* ReCoSr$_2$O$_6$ (R$\bar{3}$, rhombohedral): r2SCAN+U magnetization M 0.20 μB per atom